With DFT-r2SCAN, we obtain for AlV₃O₉ (No. 15) a percent change in lattice parameter a per 1% change in volume of 0.41, a percent change in lattice parameter b per 1% change in volume of 0.17 and a percentage lattice strain Δc/c at 1% volume dilatation of 0.43. Calculations on CsLi(NH₂)₂ (No. 180) with DFT-r2SCAN yield a percent change in lattice parameter a per 1% change in volume of 0.41 and a percentage lattice strain Δc/c at 1% volume dilatation of 0.18. With DFT-r2SCAN, we obtain for barium hafnium sulfide (No. 62) a percent change in lattice parameter a per 1% change in volume of 0.36, a percent change in lattice parameter b per 1% change in volume of 0.30 and a percentage lattice strain Δc/c at 1% volume dilatation of 0.33. With DFT-r2SCAN, we obtain for Ti2AlC (R-3m) a percent change in lattice parameter a per 1% change in volume of 0.32 and a percentage lattice strain Δc/c at 1% volume dilatation of 0.37. With DFT-r2SCAN, we obtain for Sr3WN4 (Pmn21) a percent change in lattice parameter a per 1% change in volume of 0.15, a percent change in lattice parameter b per 1% change in volume of 0.15 and a percentage lattice strain Δc/c at 1% volume dilatation of 0.69. Calculations on GaAlBi₂ (No. 160) with r2SCAN+rVV10 yield a percent change in lattice parameter a per 1% change in volume of 0.33 and a percentage lattice strain Δc/c at 1% volume dilatation of 0.33. With DFT-r2SCAN, we obtain for CsK₂Yb(PO₄)₂ (No. 164) a percent change in lattice parameter a per 1% change in volume of 0.13 and a percentage lattice strain Δc/c at 1% volume dilatation of 0.74. With r2SCAN+rVV10, we obtain for MgHgSe2 (R3m) a percent change in lattice parameter a per 1% change in volume of 0.32 and a percentage lattice strain Δc/c at 1% volume dilatation of 0.37. Calculations on MgRh₆As₄ (No. 187) with DFT-r2SCAN yield a percent change in lattice parameter a per 1% change in volume of 0.28 and a percentage lattice strain Δc/c at 1% volume dilatation of 0.43. Calculations on SbSe (No. 164) with r2SCAN+rVV10 yield a percent change in lattice parameter a per 1% change in volume of 0.09 and a percentage lattice strain Δc/c at 1% volume dilatation of 0.82. With DFT-r2SCAN, we obtain for IrO2 (P42/mnm) a percent change in lattice parameter a per 1% change in volume of 0.41 and a percentage lattice strain Δc/c at 1% volume dilatation of 0.17. With DFT-r2SCAN, we obtain for GdPd2Si2 (I4/mmm) a percent change in lattice parameter a per 1% change in volume of 0.40 and a percentage lattice strain Δc/c at 1% volume dilatation of 0.19. Calculations on Fe₅SiB₂ (No. 140) with DFT-r2SCAN yield a percent change in lattice parameter a per 1% change in volume of 0.31 and a percentage lattice strain Δc/c at 1% volume dilatation of 0.38. With r2SCAN+rVV10, we obtain for Na₄CdP₂ (No. 166) a percent change in lattice parameter a per 1% change in volume of 0.37 and a percentage lattice strain Δc/c at 1% volume dilatation of 0.27. Calculations on YTi2O5 (Pmmn) with r2SCAN+U (remark: In frozen waves, with the same functional and other k-points, the mode nearest to the one at 781i cm⁻¹ lies at 708i, so that frequency is doubtful; In frozen waves, with the same functional and other k-points, the mode nearest to the one at 108i cm⁻¹ lies at 81i, so that frequency is doubtful; In frozen waves, with the same functional and other k-points, the mode nearest to the one at 69i cm⁻¹ lies at 81i, so that frequency is doubtful) yield a percent change in lattice parameter a per 1% change in volume of 0.06, a percent change in lattice parameter b per 1% change in volume of 0.37 and a percentage lattice strain Δc/c at 1% volume dilatation of 0.58. With DFT-r2SCAN, we obtain for YSc3O6 (P21/m) a percent change in lattice parameter a per 1% change in volume of 0.40, a percent change in lattice parameter b per 1% change in volume of 0.33 and a percentage lattice strain Δc/c at 1% volume dilatation of 0.28. Calculations on VFe₄AlSi₂ (No. 166) with DFT-r2SCAN yield a percent change in lattice parameter a per 1% change in volume of 0.33 and a percentage lattice strain Δc/c at 1% volume dilatation of 0.34. Calculations on HfTiN₂ (No. 141) with DFT-r2SCAN yield a percent change in lattice parameter a per 1% change in volume of 0.33 and a percentage lattice strain Δc/c at 1% volume dilatation of 0.34. Calculations on AuAl (No. 62) with DFT-r2SCAN yield a percent change in lattice parameter a per 1% change in volume of 0.22, a percent change in lattice parameter b per 1% change in volume of 0.63 and a percentage lattice strain Δc/c at 1% volume dilatation of 0.15. Calculations on CrTiNbO6 (P42nm) with r2SCAN+U yield a percent change in lattice parameter a per 1% change in volume of 0.39 and a percentage lattice strain Δc/c at 1% volume dilatation of 0.21. With DFT-r2SCAN, we obtain for mawsonite (Cu₆Fe₂SnS₈) a percent change in lattice parameter a per 1% change in volume of 0.33 and a percentage lattice strain Δc/c at 1% volume dilatation of 0.33. With DFT-r2SCAN, we obtain for GaAlS₃ (No. 9) a percent change in lattice parameter a per 1% change in volume of 0.46, a percent change in lattice parameter b per 1% change in volume of 0.37 and a percentage lattice strain Δc/c at 1% volume dilatation of 0.18. Calculations on alpha-Al₄SiC₄ with DFT-r2SCAN yield a percent change in lattice parameter a per 1% change in volume of 0.32 and a percentage lattice strain Δc/c at 1% volume dilatation of 0.36. Calculations on Gd₇YO₁₂ (No. 24) with DFT-r2SCAN yield a percent change in lattice parameter a per 1% change in volume of 0.33, a percent change in lattice parameter b per 1% change in volume of 0.34 and a percentage lattice strain Δc/c at 1% volume dilatation of 0.33.